First-principles data

We ran MACE-MPA-0 (machine-learned potential) on Nb3WMo2 (Cmmm) (remark: without LO-TO splitting) and found that its top zone-centre optical mode is 245 cm⁻¹.